hexagonal Ni3ZrSi2 (space group P6/mmm) by DFT (r2SCAN) -> L* value 72, CIELAB a* (+ red, − green) 0.00, color parameter b* 0.00, chroma (C*ab) 0.00
orthorhombic VAg2RbS4 (space group Ama2) by r2SCAN+rVV10 -> volume per atom 25.4 Å3/atom
tetragonal InPdZr6 (space group I4/mmm) by DFT (r2SCAN) -> Vzz(Pd) -3.03 ×10²¹ V/m², palladium electric field gradient (EFG) asymmetry parameter 0.00, magnitude of the Pd quadrupole coupling constant 48.3 MHz, position of the highest-frequency peak in the palladium NQR spectrum 14.5 MHz, Vzz(In) -10.5 ×10²¹ V/m², indium electric field gradient (EFG) asymmetry parameter 0.00
orthorhombic Bi2RhCa3 (space group Pnma) by r2SCAN+rVV10 -> N(EF) with SOC 0.40 per eV per atom
orthorhombic TlSm2 (space group Pmmn) by DFT (r2SCAN) -> spectral reflectance R(λ) at 450 nm 46 %, spectral reflectance R(λ) at 550 nm 50 %, spectral reflectance R(λ) at 633 nm 51 %, spectral reflectance R(λ) at 650 nm 51 %
triclinic ZnPd5Zr6 (space group P-1) by DFT (r2SCAN) -> Zr 4d contribution to N(EF) in states per eV per Zr atom 1.06, Pd 4d contribution to N(EF) in states per eV per Pd atom 0.21, Zn 3d contribution to N(EF) in states per eV per Zn atom 0.014
tetragonal Ag3Cu7 (space group P4/mmm) by DFT (r2SCAN) -> Cu–Cu nearest-neighbor distance 2.46 angstrom, first-neighbor distance r(Cu–Ag) 2.69 angstrom, Ag–Ag nearest-neighbor distance 2.85 angstrom
trigonal AuPtAgF6 (space group P-31c) by DFT (r2SCAN) -> occupation n_4d per Ag atom 9.9, centre of gravity of the occupied Ag 4d states with respect to the top of the valence band -1.21 eV, occupation n_5d per Pt atom 7.4, centre of gravity of the occupied Pt 5d states with respect to the top of the valence band -4.13 eV, occupation n_5d per Au atom 9.8, centre of gravity of the occupied Au 5d states with respect to the top of the valence band -0.96 eV
cubic AlPdSi (space group F-43m) by DFT (r2SCAN) -> calculated band gap 0.00 eV
Fr2BiCuBr6 (space group Fm-3m) by r2SCAN+rVV10 shifted to the HSE06 gap -> linear absorption coefficient (direct transitions, 589 nm) 0.00 per μm, limiting efficiency of a 0.5-micrometre-thick solar cell based on the direct absorption spectrum 3.5 %
orthorhombic Zn6Au5Cu (space group Immm) by DFT (r2SCAN) -> average atomic basin volume of copper from Bader analysis 13.3 Å³, average atomic basin volume of gold from Bader analysis 19.9 Å³, average atomic basin volume of zinc from Bader analysis 11.5 Å³
rhombohedral AcLi2RbI6 (space group R-3) by r2SCAN+rVV10 -> actinium electric field gradient (EFG) asymmetry parameter 0.00, Vzz(I) 4.47 ×10²¹ V/m², iodine electric field gradient (EFG) asymmetry parameter 0.45, magnitude of the I quadrupole coupling constant 74.4 MHz, position of the highest-frequency peak in the iodine NQR spectrum 21.5 MHz
rhombohedral La8As3TeSe4 (space group R-3m) by r2SCAN+rVV10 -> small-sphere absorption in water over the 400–700 nm range 10 μm²/μm³, small-sphere absorption in water over the 700–1350 nm range 25 μm²/μm³
hexagonal Cm(CO3)F (space group P-62m) by DFT (r2SCAN) -> calculated band gap 4.26 eV
orthorhombic LiLuC2N4 (space group Pbcn) by DFT (r2SCAN) -> electron density-of-states effective mass 2.6 mₑ, electron effective density of states (Nc) at 300 K 1e+20 cm⁻³, energy distance from the lowest conduction band to the next 0.00 eV, hole mass 1.3 mₑ, mh* (DOS) 1.7 mₑ, effective valence band density of states (300 K) 5.7e+19 cm⁻³
monoclinic TiNa3Cl6 (space group P2_1/c) by r2SCAN+U shifted to the HSE06 gap -> n(0) 1.72, high-frequency dielectric constant ε∞ 2.96, n(589 nm) 1.76, long-wavelength refractive-index anisotropy 0.017, birefringence at a wavelength of 589 nm 0.022, Abbe number 26